First-principles data

compound; system; method; remark; result
amorphous Si₃N₄ surface with 4.3 NH₂ nm⁻² and 4.3 NH nm⁻²; "reaction N-H* + HfCp(NMe2)3 → N-Hf(C5H5)(NMe2)2* + HNMe2 (HfCp(NMe2)3 = (cyclopentadienyl)tris(dimethylamido)hafnium) at a full inhibitor layer of CF3COOH (bound by CF3COOH + NH2* → C2O2F3* + NH3; 3.4 per nm²), less one molecule per cell,, 1.16 nm² surface unit cell"; optB88-vdW//r²SCAN+rVV10; "not checked against measurements; its edge-sharing tetrahedra may be unusually reactive; one patch of a glass that a learned potential made; the slab has a lower form"; "ΔE, separated reactants → adsorbed products 0.24 eV; ΔE, separated reactants → separated products -0.28 eV"
otherwise clean Si(111)-2x2 adatom structure; reaction Cl* + H* → HCl(g) (recombinative desorption) at an adatom and the nearest rest atom (Si-Cl and Ge-H), surface cell area 1.54 nm²; RPBE//r²SCAN+rVV10; not checked against measurements; "reaction energy to the separated products 1.72 eV; reaction energy, final state = products on the surface before desorption 1.66 eV; desorption energy of the gaseous product 0.06 eV"